Simulation summary

formula & symmetry & method & remark & result \\
\hline
simple cubic elemental tin & - & PBEsol+D3(BJ) & doubtful & mean magnitude of the group velocity on the Fermi surface 13.54 10⁵ m/s; C$_{11}$ 156.5 GPa; C$_{12}$ 13.05 GPa \\
V4CoNi3Si4 & Pmm2 & SevenNet-0 (machine-learned potential) & - & E$_{f}$ -0.2 eV/atom \\